First-principles data

ordered Sn0.25Si0.375Ge0.375 (Cm, #8) by vdW-DF3-opt1 => alloy formation enthalpy from the Imm2 parent compounds SnSi3 and SnGe3 8.654 meV/atom